Simulation summary

Crystal	Symmetry	Case	Functional	Remark	Result
BaPbSn2O6	I-42m	-3% biaxial strain in the (001) plane	SevenNet-0 (machine-learned potential)	-	energy relative to the unstrained cell 21.04 meV/atom; mean in-plane stress, positive in tension -7.867 GPa
Sc4AlN5	R-3m	+1.2% uniaxial strain along [0001]	PBEsol	-	energy relative to the unstrained cell 1.958 meV/atom; uniaxial stress, positive in tension 5.153 GPa
tetragonal MgFe<sub>2</sub>O<sub>4</sub>	#141	uniaxial strain ε = -2.4% along [100]	rigid-ion Morse (force field)	doubtful	energy relative to the unstrained cell 3.820 meV/atom; uniaxial stress, positive in tension -4.965 GPa
rhombohedral Pb<sub>4</sub>SnS<sub>4</sub>Te	#160	+4.5% uniaxial deformation along [010], cell otherwise fixed	PBEsol	-	energy relative to the unstrained cell 14.87 meV/atom; uniaxial stress, positive in tension 3.801 GPa
MgSiO3	R32	+2.4% uniaxial strain along [1-100]	PBE	-	energy relative to the unstrained cell 4.124 meV/atom; uniaxial stress, positive in tension 6.300 GPa
MgS	P63mc	-1.5% biaxial strain in the (0001) plane	PBEsol	-	energy relative to the unstrained cell 3.230 meV/atom; mean in-plane stress, positive in tension -1.542 GPa
rhombohedral Co<sub>4</sub>GeSi<sub>3</sub>	#146	(0001) in-plane biaxial strain of -1.5%	GFN1-xTB (tight binding)	-	energy relative to the unstrained cell 4.332 meV/atom; mean in-plane stress, positive in tension -4.151 GPa
half-Heusler DyPtBi	-	(001) in-plane biaxial strain of -2.25%	PET-OMat-S (machine-learned potential)	-	energy relative to the unstrained cell 12.76 meV/atom; mean in-plane stress, positive in tension -3.715 GPa
In4Ga4P5As3	Cm	-0.8% uniaxial strain along [010]	SevenNet-l3i5 (machine-learned potential)	-	energy relative to the unstrained cell 0.447 meV/atom; uniaxial stress, positive in tension -0.724 GPa
Cs6AuCuO2	P-6m2	+1% biaxial strain in the (0001) plane, other dimensions held	MACE-MPA-0 (machine-learned potential)	-	energy relative to the unstrained cell 0.657 meV/atom; mean in-plane stress, positive in tension 0.254 GPa
rhombohedral MgSnN<sub>2</sub>	#160	uniaxial strain ε = +1% along [0001]	SevenNet-0+D3(BJ) (machine-learned potential)	-	energy relative to the unstrained cell 0.901 meV/atom; uniaxial stress, positive in tension 2.042 GPa
rhombohedral Cd<sub>2</sub>Zn<sub>3</sub>S<sub>3</sub>Se<sub>2</sub>	#160	(0001) in-plane biaxial strain of +0.8%	Stillinger-Weber (force field)	-	energy relative to the unstrained cell 1.276 meV/atom; mean in-plane stress, positive in tension 1.104 GPa